We ran r2SCAN on Sr2Ag4Te3S in Amm2 (remark: doubtful: the cell and its end members may not have kept one structure) and found that its enthalpy of mixing ΔH_mix from the I4/mmm end members SrAg2Te2 and SrAg2S2 is 23.13 meV atom⁻¹.